Simulation summary

compound	system	functional	remark	specific resistance added to the clean boundary's [fΩ m²]	specific resistance [fΩ m²]	mean electron reflection probability (incident from the (1 -5 5) grain) [%]	mean electron reflection probability (incident from the (-7 -1 1) grain) [%]	Landauer conductance per area [×10¹⁵ S/m²]
interstitial C at the asymmetric 61.9° grain boundary (1 -5 5)/(-7 -1 1) (Σ17) in bcc Mo	site ranked 61 of 64 from the most stable by a learned potential, 0.71 solute atoms per nm²	PBEsol + Landauer transport	the same calculation in r2SCAN missed its lab check on pure metals' clean boundaries	0.053	0.951	53.0	55.4	0.5696